DFT results

r2SCAN predicts that V4MoAl (space group P4/mmm) has a DOS within ~0.4 eV of E_F of 0.915 states/eV per atom. PBEsol gives NbMo4Si (space group Amm2) a DOS within ~0.4 eV of E_F of 0.769 states/eV per atom, a Hill-averaged shear modulus G_H of 76.93 GPa, an E_VRH of 209.0 GPa, a largest normal-mode wavenumber at the simulation cell's Brillouin-zone center of 308.4 cm⁻¹, an excess enthalpy over a mechanical mixture of Cmmm Nb5Si and Cmmm Mo5Si of -25.12 meV per atom and a ν (Hill average) of 0.359. HSE06 predicts that BaLaAu4 (space group Cmmm) has a DOS within ~0.4 eV of E_F of 0.517 states/eV per atom. r2SCAN predicts that MgMnPt2 (space group Pmmm) (P = 1.5 GPa) has a DOS within ~0.4 eV of E_F of 0.286 states/eV per atom, a largest normal-mode wavenumber at the simulation cell's Brillouin-zone center of 305.6 cm⁻¹ and a maximum local spin moment of 4.194 μ_B. rVV10 gives SnPt3Se8 (space group C2/m) a DOS within ~0.4 eV of E_F of 0.237 states/eV per atom, a Hill-averaged shear modulus G_H of 26.06 GPa, an E_VRH of 66.13 GPa and a ν (Hill average) of 0.269. PBEsol gives Al3InTe4 (space group Pm-3m) a DOS within ~0.4 eV of E_F of 0.385 states/eV per atom, a largest normal-mode wavenumber at the simulation cell's Brillouin-zone center of 156.5 cm⁻¹ and an excess enthalpy over a mechanical mixture of Fm-3m InTe and Fm-3m AlTe of 30.36 meV per atom. rVV10 gives Ti3Te2 (space group I4/mmm) a DOS within ~0.4 eV of E_F of 0.931 states/eV per atom and a largest normal-mode wavenumber at the simulation cell's Brillouin-zone center of 275.7 cm⁻¹. r2SCAN predicts that GdCo2Si2 (space group I4/mmm) has a DOS within ~0.4 eV of E_F of 0.493 states/eV per atom, a largest normal-mode wavenumber at the simulation cell's Brillouin-zone center of 399.9 cm⁻¹ and a maximum local spin moment of 7.171 μ_B.